| Formula | Symmetry | Method | Remark | Maximum site-projected spin moment [Bohr magnetons] | observed |
|---|---|---|---|---|---|
| CrF3 | R-3c, No. 167 | revPBE | - | 2.388 | ordered moment 3 μB (for Cr, 4.2 K) |
| Hf3Co3Ge2Si | P-6 | PBE | doubtful | 0.330 | - |